First-principles data

compound, case, method, remark, result
amorphous SiOCN network in which 11% of the atoms are hydrogen (simulation cell Si₄₀O₄₀N₁₈C₁₀H₁₄), "reaction Si-N + CH3OH → Si-OCH3 + H-N of one molecule with one Si-N bond, a single 1.74 Å bond taken as typical, Si under attack has 2 Si–O and 2 Si–N bonds, leaving N bridges 3 Si with angles of 107° and 124° to the attacked bond", r2SCAN+rVV10, the glass is a bond-switching model, zero-point correction ΔE_ZPE for the intact molecule adjacent to the bond before reaction (vs. isolated molecule and pristine glass) 0.05 eV; ZPE correction to the TS energy (relative to the gas-phase molecule and the empty glass) 0.00 eV; zero-point energy correction to the reaction energy (relative to the free gas and the empty glass) 0.13 eV
non-crystalline InGaZnO₄ carrying 6.9 OH per nm² of surface, "surface Ga atom (bonded to 4 O, and to N of the adsorbate; 1.1 Å below the adsorbate-free surface's top heavy atom) beside the adsorbed product of the step O-Ga(NMe2)2* + H2O → O-Ga(NMe2)(OH)* + HNMe2 (earlier: Ga(NMe2)3 monomer binds at O-H and loses NMe2 as HNMe2), surface concentration Γ = 0.86 nm⁻²", r2SCAN+rVV10, "one small patch, and a learned potential made the glass; the surface is metastable, as it has a lower form; the product may have lower forms", shortest Ga–O bond length 1.86 angstrom; maximum bond distance r_max(Ga–O) 2.05 angstrom; Ga–N(ads) bond length 2.01 angstrom
the reaction Ru(CH3)Cp(CO)2* + H* → RuCp(CO)2* + CH4* on Ru(0001) precovered with 10.1 H per nm², 1.59 nm² cell, harmonic transition-state theory on rev-vdW-DF2, "this method missed its lab check on clean surfaces' barriers; the search may have missed a lower arrangement of the layer; may be too fast, as any rise to the separated fragments isn't counted", "log10 of the forward rate constant in s⁻¹ at 200 °C, per site at unit coverages 1.9; log10 of the forward rate constant in s⁻¹ at 300 °C, per site at unit coverages 4.0; log10 of the forward rate constant in s⁻¹ at 400 °C, per site at unit coverages 5.6"
the reaction Ti(CH3)Cl3* → Ti(CH3)Cl2* + Cl* on Si-terminated C54-TiSi2(111) precovered with 5.9 I per nm², 1.36 nm² cell, r2SCAN+rVV10//rev-vdW-DF2, the same calculation in rev-vdW-DF2 missed its lab check on clean surfaces' barriers; the layer has a lower arrangement that the search missed; any barrier to entering the layer is left out, "apparent activation barrier, referenced to the gas-phase reactant -0.10 eV"